Task: estimate the r²SCAN result for the Al-terminated θ-CuAl2(110) / 7 atomic planes of N-terminated rock-salt TiN(111) / Al-terminated θ-CuAl2(110) junction (stack listed bottom to top, 7:19:7 surface unit cells, maximum strain 1.8%, twist between close-packed rows of successive crystals 10° then 10°) (remark: an idealized interface; a layer is distorted or partly rebuilt; a lower structure may exist).
Answer: sum of net atomic Bader charges in the bottom CuAl2 per unit area 12.9 e/nm², net Bader charge per unit area of the TiN -25.9 e/nm² and net Bader charge per unit area of the upper CuAl2 12.9 e/nm²